bare (001) face of tetragonal-phase SrTiO<sub>3</sub>, terminated by a SrO plane, etch step SF4(g) → F (on 2 Sr) + F (on 3 Sr and 1 Ti) + SF2 (on 2 O and 2 Sr), with the surface's Ti-O, Sr-O and Sr-O parted (SF4 breaking its S-F bond), simulation cell with a 1.21 nm² cross-section parallel to the surface
functional: HSE06-D3(BJ)//r2SCAN+rVV10
remark: not checked against measurements; the path starts from an adduct; the saddle covers only a later part of the step; the saddle covers only part of the step
reverse activation energy: 2.11 eV

regular Hf-O bond near the interface of HfO2/nitrided SiO2 on Si(001), 1.1 Å into the amorphous SiO2 from interface 2, the first interface of SiO2 with HfO2, total charge 0, reaction: Hf-O + HF → Hf-F + H-O
functional: r2SCAN+rVV10
remark: one path at one site in one model; may include a change elsewhere in the stack; the end is hardly a minimum; not checked against measurements
reverse activation energy: 0.00 eV
energy change of the reaction (products minus reactants): 1.67 eV

(101)-oriented alpha-cristobalite SiO<sub>2</sub> with a silanol number of 4.9 OH/nm2 (all single silanols), reaction O-H* + BCl3 + pyridine → O-BCl2* + pyridine·HCl (first ligand exchange), calculated in a cell of 1.63 square nanometers
functional: rev-vdW-DF2//r2SCAN+rVV10
remark: r2SCAN+rVV10 missed its lab check on barriers; a higher saddle may lie on the way; the saddle covers only a later part of the step; the saddle covers only part of the step
reverse barrier from the adsorbed products: 0.03 eV

1L WSe<sub>2</sub>, etch step O3(g) → O (on 1 Se) + O2 (near the surface, with no covalent bond to it) (O3 breaking its O-O bond), simulation cell with a 1.51 nm² cross-section parallel to the surface
functional: rev-vdW-DF2//r2SCAN+rVV10
remark: not checked against measurements; a spin crossing wasn't calculated; its electronic state is in doubt
reverse activation energy: 1.36 eV

otherwise clean InN(11-20) surface, reaction CH3* + H* → CH4(g) (recombinative desorption) at two bonded surface atoms (In-CH3 and N-H), cell cross-section 1.40 nm² parallel to the surface
functional: HSE06-D3(BJ)//r2SCAN+rVV10
remark: r2SCAN+rVV10 missed its lab check on barriers; a higher saddle may lie on the way; the saddle covers only a later part of the step; the saddle covers only part of the step; the surface rearranged as it relaxed
reverse barrier from the adsorbed products: 0.93 eV

hydroxylated α-Al<sub>2</sub>O<sub>3</sub> (0001) with a bridging OH density of 15.3 nm⁻², reaction O-H* + Ti(C5Me5)(OMe)3 → O-Ti(C5Me5)(OMe)2* + MeOH (first ligand exchange), calculated in a cell of 1.37 square nanometers
functional: rev-vdW-DF2//r2SCAN+rVV10
remark: r2SCAN+rVV10 missed its lab check on barriers; other bonds change too
reverse barrier from the adsorbed products: 0.94 eV

Ge(100)-2×1 with the dangling bond of every dimer atom saturated by one Cl, etch step (*Ge)2GeCl2 + H2O(g) → (*Ge)GeCl2(OH) + *GeH (H2O breaking the Ge-Ge back bond; once the site has reacted with 1 Cl2), computational cell spanning 1.28 nm² in the surface plane
functional: HSE06-D3(BJ)//r2SCAN+rVV10 with a ωB97M-V cluster correction
remark: r2SCAN+rVV10 missed its lab check on barriers; a higher saddle may lie on the way; includes the strain of a crowded layer; the saddle covers only a later part of the step; the saddle covers only part of the step
reverse activation energy: 0.89 eV

Ga dangling bond back-bonded to three N atoms near the Al<sub>2</sub>SiO<sub>5</sub>/GaN(0001) interface, 0.9 Å into the GaN from interface 1, the Ga face, (0001), of GaN against Al2SiO5, total charge 0, reaction: among the atoms of Ga• + H2, a step that breaks H-H and forms Ga-H
functional: LC-ωPBE
remark: one path at one site in one model; a more direct path may be much lower; the end was held apart, and is no minimum; not checked against measurements
reverse activation energy: 0.17 eV